Computed values

r2SCAN+U run on Cu4OF5 in P2/c finished: largest spin moment within a sphere = 0.67 μB